Calculated properties

| Crystal | Symmetry | Functional | Result |
|---|---|---|---|
| SrPtSbO₆ | P312 | r²SCAN | Sb quadrupolar coupling constant C_Q (absolute value) 86.8 MHz; highest NQR transition frequency for Sb 26.0 MHz; electric field gradient (EFG) V_zz at oxygen nuclei 9.55 ×10²¹ V/m²; asymmetry parameter η of the O EFG tensor 0.96; O quadrupolar coupling constant C_Q (absolute value) 5.91 MHz; highest NQR transition frequency for O 1.57 MHz |
| MgMnV2O6 | Cm | r²SCAN+U | Mn quadrupolar coupling constant C_Q (absolute value) 48.1 MHz; highest NQR transition frequency for Mn 14.2 MHz |
| BaCoCr₂O₈ | C2/m | r²SCAN+U | Co quadrupolar coupling constant C_Q (absolute value) 92.9 MHz; highest NQR transition frequency for Co 19.4 MHz; electric field gradient (EFG) V_zz at chromium nuclei 1.50 ×10²¹ V/m²; asymmetry parameter η of the Cr EFG tensor 0.12; Cr quadrupolar coupling constant C_Q (absolute value) 5.44 MHz; highest NQR transition frequency for Cr 2.73 MHz |
| LaMoO₄ | C2/c | r²SCAN+U | Mo quadrupolar coupling constant C_Q (absolute value) 2.17 MHz; highest NQR transition frequency for Mo 0.634 MHz |
| TaCoRhPd | Pmmm | r²SCAN | Pd quadrupolar coupling constant C_Q (absolute value) 52.2 MHz; highest NQR transition frequency for Pd 15.0 MHz |
| KV2Br6 | C2/m | r²SCAN+U+rVV10 | V quadrupolar coupling constant C_Q (absolute value) 4.08 MHz; highest NQR transition frequency for V 0.874 MHz |
| (H3O)2HfF6 | C2/c | r²SCAN+rVV10 | O quadrupolar coupling constant C_Q (absolute value) 8.44 MHz; highest NQR transition frequency for O 2.53 MHz |
| NaMn(SO₄)₂ | C2/m | r²SCAN+U | Mn quadrupolar coupling constant C_Q (absolute value) 49.7 MHz; highest NQR transition frequency for Mn 14.9 MHz; electric field gradient (EFG) V_zz at sulfur nuclei -3.22 ×10²¹ V/m²; asymmetry parameter η of the S EFG tensor 0.93; S quadrupolar coupling constant C_Q (absolute value) 5.40 MHz; highest NQR transition frequency for S 3.07 MHz |
| MgZr₂Rh₂ | Immm | r²SCAN | Zr quadrupolar coupling constant C_Q (absolute value) 2.17 MHz; highest NQR transition frequency for Zr 0.620 MHz; electric field gradient (EFG) V_zz at rhodium nuclei 11.1 ×10²¹ V/m²; asymmetry parameter η of the Rh EFG tensor 0.52 |
| KYbO₂ | P6₃/mmc | r²SCAN | O quadrupolar coupling constant C_Q (absolute value) 0.453 MHz; highest NQR transition frequency for O 0.136 MHz |
| HfZr₄C₄ | I4/m | r²SCAN | Zr quadrupolar coupling constant C_Q (absolute value) 27.0 MHz; highest NQR transition frequency for Zr 8.05 MHz; electric field gradient (EFG) V_zz at carbon nuclei -0.80 ×10²¹ V/m²; asymmetry parameter η of the C EFG tensor 0.43 |
| Rb2Ga2O(PO4)2 | P-1 | r²SCAN | Ga quadrupolar coupling constant C_Q (absolute value) 24.0 MHz; highest NQR transition frequency for Ga 12.2 MHz; electric field gradient (EFG) V_zz at phosphorus nuclei -4.47 ×10²¹ V/m²; asymmetry parameter η of the P EFG tensor 0.13 |
| Hf₂Ni₂Ga | Cmmm | r²SCAN | Ni quadrupolar coupling constant C_Q (absolute value) 27.7 MHz; highest NQR transition frequency for Ni 13.9 MHz; electric field gradient (EFG) V_zz at gallium nuclei -10.4 ×10²¹ V/m²; asymmetry parameter η of the Ga EFG tensor 0.44; Ga quadrupolar coupling constant C_Q (absolute value) 42.8 MHz; highest NQR transition frequency for Ga 22.1 MHz |
| Hf₂ZrNiPd₃As₄ | Pm | r²SCAN | Ni quadrupolar coupling constant C_Q (absolute value) 9.66 MHz; highest NQR transition frequency for Ni 4.89 MHz |
| BiCrO₄Cl | C2/m | r²SCAN | Cr quadrupolar coupling constant C_Q (absolute value) 9.00 MHz; highest NQR transition frequency for Cr 4.79 MHz; electric field gradient (EFG) V_zz at chlorine nuclei 9.71 ×10²¹ V/m²; asymmetry parameter η of the Cl EFG tensor 0.95; Cl quadrupolar coupling constant C_Q (absolute value) 19.2 MHz; highest NQR transition frequency for Cl 10.9 MHz |
| Sc₂MgZr₄ | Cmmm | r²SCAN | Mg quadrupolar coupling constant C_Q (absolute value) 5.29 MHz; highest NQR transition frequency for Mg 1.59 MHz |
| NaH4I | Immm | r²SCAN+rVV10 | H quadrupolar coupling constant C_Q (absolute value) 0.220 MHz; highest NQR transition frequency for H 0.166 MHz; electric field gradient (EFG) V_zz at iodine nuclei -8.41 ×10²¹ V/m²; asymmetry parameter η of the I EFG tensor 0.01; I quadrupolar coupling constant C_Q (absolute value) 140 MHz; highest NQR transition frequency for I 42.0 MHz |
| Sr₂NiCuGa₂ | Ibam | r²SCAN | Ni quadrupolar coupling constant C_Q (absolute value) 3.04 MHz; highest NQR transition frequency for Ni 1.52 MHz; electric field gradient (EFG) V_zz at copper nuclei 2.71 ×10²¹ V/m²; asymmetry parameter η of the Cu EFG tensor 0.14; Cu quadrupolar coupling constant C_Q (absolute value) 14.4 MHz; highest NQR transition frequency for Cu 7.24 MHz |
| Ag₂PO₄ | I4/mmm | r²SCAN | O quadrupolar coupling constant C_Q (absolute value) 5.01 MHz; highest NQR transition frequency for O 1.35 MHz |
| C4H8N2OS | P21/c | r²SCAN+rVV10 | S quadrupolar coupling constant C_Q (absolute value) 34.5 MHz; highest NQR transition frequency for S 18.5 MHz |
| CsTlCu₂I₄ | I222 | r²SCAN+rVV10 | I quadrupolar coupling constant C_Q (absolute value) 454 MHz; highest NQR transition frequency for I 129 MHz |
| Ba₂Sc₂Ge₂O | I4/mmm | r²SCAN+rVV10 | Sc quadrupolar coupling constant C_Q (absolute value) 8.02 MHz; highest NQR transition frequency for Sc 1.63 MHz; electric field gradient (EFG) V_zz at germanium nuclei 0.48 ×10²¹ V/m²; asymmetry parameter η of the Ge EFG tensor 0.00; Ge quadrupolar coupling constant C_Q (absolute value) 2.28 MHz; highest NQR transition frequency for Ge 0.381 MHz |
| In2NpBr4Cl2 | C2/m | r²SCAN+U | Br quadrupolar coupling constant C_Q (absolute value) 60.2 MHz; highest NQR transition frequency for Br 32.0 MHz; electric field gradient (EFG) V_zz at chlorine nuclei 6.15 ×10²¹ V/m²; asymmetry parameter η of the Cl EFG tensor 0.33; Cl quadrupolar coupling constant C_Q (absolute value) 12.1 MHz; highest NQR transition frequency for Cl 6.18 MHz |
| NiCuSi | P63/mmc | r²SCAN | Cu quadrupolar coupling constant C_Q (absolute value) 5.83 MHz; highest NQR transition frequency for Cu 2.92 MHz; electric field gradient (EFG) V_zz at silicon nuclei 2.96 ×10²¹ V/m²; asymmetry parameter η of the Si EFG tensor 0.00 |
| C₅H₁₀BrN₃O | P-1 | r²SCAN+rVV10 | Br quadrupolar coupling constant C_Q (absolute value) 20.9 MHz; highest NQR transition frequency for Br 11.6 MHz |
| Y₃RhGa₃Si₂ | P-62m | r²SCAN | Ga quadrupolar coupling constant C_Q (absolute value) 37.7 MHz; highest NQR transition frequency for Ga 19.0 MHz; electric field gradient (EFG) V_zz at silicon nuclei -4.23 ×10²¹ V/m²; asymmetry parameter η of the Si EFG tensor 0.00 |
| CaRu₂SiAs | I4mm | r²SCAN | As quadrupolar coupling constant C_Q (absolute value) 43.2 MHz; highest NQR transition frequency for As 21.6 MHz |
| BaSr2Ag2Sn2 | R-3m | r²SCAN | Sr quadrupolar coupling constant C_Q (absolute value) 22.3 MHz; highest NQR transition frequency for Sr 3.72 MHz; electric field gradient (EFG) V_zz at silver nuclei 15.7 ×10²¹ V/m²; asymmetry parameter η of the Ag EFG tensor 0.00; electric field gradient (EFG) V_zz at tin nuclei 0.13 ×10²¹ V/m²; asymmetry parameter η of the Sn EFG tensor 0.00 |
| Ag₃MnBr₂F₆ | C2/m | r²SCAN+U | Br quadrupolar coupling constant C_Q (absolute value) 165 MHz; highest NQR transition frequency for Br 84.1 MHz |
| LaPtCuGa₂ | P4/nmm | r²SCAN | Cu quadrupolar coupling constant C_Q (absolute value) 10.9 MHz; highest NQR transition frequency for Cu 5.46 MHz |
| RbIBr₃ | Pmmn | r²SCAN+rVV10 | I quadrupolar coupling constant C_Q (absolute value) 1938 MHz; highest NQR transition frequency for I 515 MHz |
| MgMo₆S₈ | R-3 | r²SCAN | Mo quadrupolar coupling constant C_Q (absolute value) 1.60 MHz; highest NQR transition frequency for Mo 0.477 MHz |